{"compound": "Rh2CrS4", "space_group": "No. 227", "method": "vdW-DF2", "near-Fermi-level density of states (DOS, window half-width ≈ 0.4 eV) [states/eV per atom]": 0.638, "maximum site-projected spin moment [Bohr magnetons]": 2.934}
{"compound": "ordered TiI2.5Br0.5", "space_group": "No. 38", "system": "+3% biaxial strain in the (001) plane, other dimensions held", "method": "r2SCAN+D3(BJ)", "remark": "doubtful: two programs disagree under rev-vdW-DF2", "energy difference ΔE with respect to the unstrained lattice [meV atom⁻¹]": 7.721}
{"compound": "MoCrHf2N2", "space_group": "No. 38", "method": "AM05", "remark": "doubtful", "magnetization M [μ_B/atom]": 0.28}
{"compound": "Co5Au", "space_group": "Cmmm", "system": "on the lattice of Pd5Au", "method": "PBEsol+DMFT", "calculated energy band gap [eV]": 0.00}
{"compound": "Hf3Co2NiSi3", "space_group": "P3m1", "method": "MACE-MPA-0 (machine-learned potential)", "mean atomic volume [Å3/atom]": 16.4}
{"compound": "Ga2Sb2NP3", "space_group": "No. 156", "method": "PBEsol", "heat of formation [eV per atom]": 0.09}
{"compound": "Ti3TaRu3Co", "space_group": "P4mm", "method": "MACE-MPA-0 (machine-learned potential)", "K0 [GPa]": 212}
{"compound": "Ni3PdCo", "space_group": "No. 44", "method": "MACE-MPA-0 (machine-learned potential)", "mean atomic volume [Å3/atom]": 11.9}